First-principles data

## amorphous InGaZnO$_4$ quenched at 270 K/ps, O atom (bonded to 1 In, 1 Ga and 1 Zn; 2.75 Å from the defect) at interstitial H (charge -1; as H on metal; nearest metals Ga at 1.5 Å, Zn at 2.5 Å, In at 2.6 Å, Zn at 2.9 Å and In at 3.3 Å)
LAK on r2SCAN geometries results
remark: such values missed their lab check; a learned potential made the glass; usually not the lowest form at this charge
electric quadrupole coupling constant C_Q of the O-17 nucleus: -5.50 MHz

## amorphous multicomponent oxide with In, Ga and Zn cations in a mole ratio of 1:1:4, O atom (bonded to 3 In and 1 Zn; 3.89 Å from the defect) at interstitial H (charge +1; as a hydroxyl; nearest metals Zn at 2.5 Å, In at 2.6 Å, Ga at 2.7 Å, In at 2.8 Å and Zn at 2.9 Å)
LAK on r2SCAN geometries results
remark: such values missed their lab check; a learned potential made the glass
electric quadrupole coupling constant C_Q of the O-17 nucleus: 2.17 MHz

## amorphous In-Ga oxide (In:Ga = 1:2), O atom (bonded to 2 In and 2 Ga; 3.71 Å from the defect) at an O vacancy holding one H (charge -1; as H on metal; the missing O was bonded to 4 In; nearest metals In at 2.0 Å, In at 2.1 Å, In at 2.2 Å, In at 2.8 Å and Ga at 3.3 Å)
r2SCAN results
remark: such values missed their lab check; a learned potential made the glass; metals trap two of the electrons, and in HSE06 such forms are almost never as stable as charge +1
electric quadrupole coupling constant C_Q of the O-17 nucleus: 3.08 MHz
electric field gradient asymmetry parameter: 0.30